Computed values

Be4CaSrN4 (P-3m1); DFT-r2SCAN; formation energy: -1.06 eV/atom
TaRaSe3 (P63/mmc); r2SCAN+rVV10; formation energy: -1.53 eV/atom
PdPrKO3 (C2/m); DFT-r2SCAN; formation energy: -2.14 eV/atom
RuSn7Fe8La8Ca8O48 (P1); HSEsol; formation energy: -2.55 eV/atom
ZnCo3Dy3 (Cmcm); r2SCAN+rVV10; formation energy: -0.20 eV/atom
Co5Fe4 (I4/mmm); r2SCAN+rVV10; formation energy: -0.20 eV/atom
V2AlB6 (P6/mmm); DFT-r2SCAN; formation energy: -0.51 eV/atom
LaAu (Pnma); DFT-r2SCAN; formation energy: -0.90 eV/atom
GaY7Lu8O24 (P-3m1); DFT-r2SCAN; formation energy: -3.63 eV/atom
Ti (Fm-3m); DFT-r2SCAN; formation energy: 0.09 eV/atom
Sc2SiS (I41/amd); DFT-r2SCAN; formation energy: -1.44 eV/atom
Cu3CoLa4 (Pm); r2SCAN+rVV10; formation energy: -0.08 eV/atom
MoNbO4 (Cmmm); r2SCAN+U+rVV10; formation energy: -2.57 eV/atom
Ba3In(BO3)3 (R-3); DFT-r2SCAN; formation energy: -2.83 eV/atom
anti-CdI2-type Ti2O (P-3m1); r2SCAN+D4; formation energy: -2.01 eV/atom
Nb2Ba3S7 (I4/mmm); r2SCAN+rVV10; formation energy: -1.87 eV/atom
GaCu3Te4 (I-42m); r2SCAN+rVV10; formation energy: -0.19 eV/atom
ZnSc2O4 (Fd-3m); HSEsol; formation energy: -3.16 eV/atom
Sr2PH (P21/c); r2SCAN+rVV10; formation energy: -1.08 eV/atom
germanium difluoride (P212121); r2SCAN+rVV10; formation energy: -2.20 eV/atom; vs observed: formation enthalpy -157.3 kcal/mol (single crystal, 298 K, fluorine bomb calorimetry)
Ni3TiSc2 (Immm); DFT-r2SCAN; formation energy: -0.46 eV/atom
Ga17CuNb36C18 (P-6m2); DFT-r2SCAN; formation energy: -0.59 eV/atom
2H-WS2 (P63/mmc), no spin; DFT-r2SCAN; formation energy: -0.91 eV/atom; vs observed: WS2 (C7, P63/mmc): formation enthalpy -259.4 kJ/mol (298.15 K)
TaBaO3 (Pm-3m); DFT-r2SCAN; formation energy: -3.14 eV/atom
LiSi2P3 (Cc); DFT-HSE06; formation energy: -0.35 eV/atom
In3HgSr2 (Cm); DFT-r2SCAN; formation energy: -0.60 eV/atom
Er2CO (C2/c); DFT-r2SCAN; formation energy: -2.04 eV/atom
Pb3GeO5 (P21); DFT-r2SCAN; formation energy: -1.48 eV/atom
ReLi2Br6 (C2/m); r2SCAN+rVV10; formation energy: -1.03 eV/atom
zinc pyroarsenate (C2/c); r2SCAN+rVV10; formation energy: -1.52 eV/atom
Co2Fe7 (P-3m1); rev-vdW-DF2; formation energy: -0.03 eV/atom
Lu3PtAl3Ge2 (P-62m); DFT-r2SCAN; formation energy: -0.94 eV/atom